DFT results

Crystal; Case; Theory; Remark; Hf 4f7/2 core-level binding energy (CLBE, from the surface's pre-adsorption vacuum level, aligned to one measured peak) [eV]
amorphous HfO2 with 6.7 F per nm²; "surface Hf atom (bonded to 7 O, and to Cl of the adsorbate; 3.8 Å below the adsorbate-free surface's top heavy atom) beside intact adsorbed BCl3, coverage 0.84 per nm²"; r2SCAN ΔSCF on r2SCAN+rVV10 geometries; "its lab check passed, but had no case like this; one small patch, and a learned potential made the glass; the surface is metastable, as it has a lower form; its calibration, in a metal, may not carry over; less sure for a transition metal in a compound"; 22.58